DFT results

r2SCAN+U predicts that Mn6O11F (#8) has a me* (DOS) of 0.92 m_0, a CB effective density of states at 300 K of 2.2e+19 per cm³, an energy offset of the next same-spin conduction band of 0.41 eV, an E_CBM(opposite spin) − E_CBM of 0.14 eV, an effective mass of holes of 1.3 m_0 and a hole density-of-states effective mass of 1.5 m_0.

r2SCAN+rVV10 predicts that C16H20O2S (P-1) has a me* (DOS) of 6.7 m_0, a CB effective density of states at 300 K of 4.4e+20 per cm³, an energy difference between the first and second conduction bands of 0.00 eV, an effective mass of holes of 24 m_0, a hole density-of-states effective mass of 14 m_0 and an effective density of states at the valence band edge at 300 K of 1.4e+21 per cm³.

r2SCAN+rVV10 predicts that C14H28Eu2N4O24 (P-1) has a me* (DOS) of 21 m_0, a CB effective density of states at 300 K of 2.4e+21 per cm³, an energy offset of the next same-spin conduction band of 2.17 eV, a hole density-of-states effective mass of 13 m_0, an effective density of states at the valence band edge at 300 K of 1.2e+21 per cm³ and a splitting between the top valence band and the next same-spin band of 0.09 eV.

r2SCAN+rVV10 predicts that Fr3Br2Cl (#164) has a me* (DOS) of 0.34 m_0, a CB effective density of states at 300 K of 5e+18 per cm³, an energy difference between the first and second conduction bands of 1.40 eV, an effective mass of holes of 6.2 m_0, a hole density-of-states effective mass of 18 m_0 and an effective density of states at the valence band edge at 300 K of 1.9e+21 per cm³.

r2SCAN+rVV10 predicts that BTe (#166) has a me* (DOS) of 0.83 m_0, a CB effective density of states at 300 K of 1.9e+19 per cm³, an energy difference between the first and second conduction bands of 0.22 eV, an effective mass of holes of 0.54 m_0, a hole density-of-states effective mass of 0.76 m_0 and an effective density of states at the valence band edge at 300 K of 1.7e+19 per cm³.

r2SCAN meta-GGA predicts that AcInO2Se (#11) has a me* (DOS) of 0.34 m_0, a CB effective density of states at 300 K of 4.9e+18 per cm³, an energy difference between the first and second conduction bands of 1.37 eV, an effective mass of holes of 1.5 m_0, a hole density-of-states effective mass of 3.1 m_0 and an effective density of states at the valence band edge at 300 K of 1.4e+20 per cm³.

r2SCAN+rVV10 gives Rb3Bi3USe8 (#166) a me* (DOS) of 5.2 m_0, a CB effective density of states at 300 K of 3e+20 per cm³, an energy offset of the next same-spin conduction band of 0.00 eV, an effective mass of holes of 14 m_0, a hole density-of-states effective mass of 8.2 m_0 and an effective density of states at the valence band edge at 300 K of 5.9e+20 per cm³.

r2SCAN+rVV10 predicts that C4H10Cl2N2NiO2 (#14) has a me* (DOS) of 14 m_0, a CB effective density of states at 300 K of 1.3e+21 per cm³, an energy offset of the next same-spin conduction band of 0.00 eV, an E_CBM(opposite spin) − E_CBM of 1.81 eV, an effective mass of holes of 7.6 m_0 and a hole density-of-states effective mass of 5.1 m_0.

r2SCAN meta-GGA predicts that Na3AlAs2 (Ibam) has a me* (DOS) of 0.18 m_0, a CB effective density of states at 300 K of 2e+18 per cm³, an energy difference between the first and second conduction bands of 0.34 eV, an effective mass of holes of 1.3 m_0, a hole density-of-states effective mass of 4.2 m_0 and an effective density of states at the valence band edge at 300 K of 2.2e+20 per cm³.

r2SCAN+U predicts that RbU2O6 (#74) has a me* (DOS) of 23 m_0, a CB effective density of states at 300 K of 2.7e+21 per cm³, an energy offset of the next same-spin conduction band of 0.00 eV, a hole density-of-states effective mass of 31 m_0, an effective density of states at the valence band edge at 300 K of 4.4e+21 per cm³ and a splitting between the top valence band and the next same-spin band of 1.09 eV.

r2SCAN+rVV10 gives Ba4As2Se (Fd-3m) a me* (DOS) of 0.43 m_0, a CB effective density of states at 300 K of 7e+18 per cm³, an energy difference between the first and second conduction bands of 0.54 eV, an effective mass of holes of 5.7 m_0, a hole density-of-states effective mass of 8.6 m_0 and an effective density of states at the valence band edge at 300 K of 6.3e+20 per cm³.

r2SCAN meta-GGA gives Ba2Be2PuO6 (#166) a me* (DOS) of 4.0 m_0, a CB effective density of states at 300 K of 2e+20 per cm³, an energy offset of the next same-spin conduction band of 0.64 eV, an E_CBM(opposite spin) − E_CBM of 1.07 eV, an effective mass of holes of 7.7 m_0 and a hole density-of-states effective mass of 13 m_0.

r2SCAN+rVV10 gives CsAlP2Se2S5 (#5) a me* (DOS) of 2.0 m_0, a CB effective density of states at 300 K of 7.2e+19 per cm³, an energy difference between the first and second conduction bands of 0.37 eV, an effective mass of holes of 2.4 m_0, a hole density-of-states effective mass of 3.2 m_0 and an effective density of states at the valence band edge at 300 K of 1.4e+20 per cm³.

r2SCAN+rVV10 predicts that Cs2IrOCl5 (#63) has a me* (DOS) of 21 m_0, a CB effective density of states at 300 K of 2.5e+21 per cm³, an energy offset of the next same-spin conduction band of 0.00 eV, an effective mass of holes of 17 m_0, a hole density-of-states effective mass of 13 m_0 and an effective density of states at the valence band edge at 300 K of 1.2e+21 per cm³.

r2SCAN meta-GGA predicts that Sr3Ta2O8 (#15) has a me* (DOS) of 4.4 m_0, a CB effective density of states at 300 K of 2.3e+20 per cm³, an energy difference between the first and second conduction bands of 0.05 eV, an effective mass of holes of 8.5 m_0, a hole density-of-states effective mass of 12 m_0 and an effective density of states at the valence band edge at 300 K of 1e+21 per cm³.

r2SCAN+rVV10 gives Cs2Pb2S3 (#14) a me* (DOS) of 0.44 m_0, a CB effective density of states at 300 K of 7.2e+18 per cm³, an energy difference between the first and second conduction bands of 0.37 eV, an effective mass of holes of 0.63 m_0, a hole density-of-states effective mass of 0.64 m_0 and an effective density of states at the valence band edge at 300 K of 1.3e+19 per cm³.